DFT results

Q: What does r²SCAN give for a (010) slab of CaBaO₂ (#62) (5.5 Å film)?
A: The E_vac − E_CBM is 0.8 eV.